DFT results

| Crystal | Symmetry | System | Theory | Remark | Calculated band gap [eV] |
|---|---|---|---|---|---|
| ordered InP$_{0.5}$Sb$_{0.5}$ | - | (110)-cut slab, approximately 9 Å thick, with As on the outermost P sites | PBEsol+D3 | - | 0.96 |
| (11-20) Nb3WCN3 surface | P3m1 | 5.9 Å slab | HSE06 | - | 0.00 |
| WReSe4 | Pmmn | sheet, 1 layer | optB86b-vdW | - | 0.00 |
| Ag$_{3}$SbSe$_{3}$Te | No. 160 | - | N12-SX | - | 1.55 |
| MgNiO$_{3}$ | No. 62 | (100) facet, 5.1 Å thick film | r2SCAN | - | 0.59 |
| Li2MgSnSe2S2 | Pc | - | PBE0 | - | 3.91 |
| Sc$_{2}$Te$_{3}$ | No. 12 | (010) facet, 12.2 Å thick film | HSE06 | - | 1.30 |
| CsMnBr$_{3}$ | No. 194 | - | HISS | not the ground state | 4.71 |